With GGA-PBEsol, we obtain for orthorhombic NiAg8In5 [Amm2] (under biaxial strain of -1.5% in the (001) plane, other dimensions fixed) a density of states within about 0.4 eV of the Fermi energy of 0.323 states/eV per atom, an E(ε) − E(0) of 5.997 meV per atom and a ⟨σ_∥⟩ (tension positive) of -3.760 GPa. Calculations on Lu2AsTe [P63/mmc] with GGA-PBEsol yield a density of states within about 0.4 eV of the Fermi energy of 0.376 states/eV per atom. With GFN1-xTB (tight binding), we obtain for monoclinic Ge5Si5C2 [Cm] (under uniaxial strain of +2.4% in the [010] direction, other dimensions fixed) a density of states within about 0.4 eV of the Fermi energy of 0.150 states/eV per atom. With r2SCAN+rVV10, we obtain for Ge2Cu3ZnO6 [P4mm] a density of states within about 0.4 eV of the Fermi energy of 0.249 states/eV per atom and a DOS spin polarization near E_F of -10.86 %.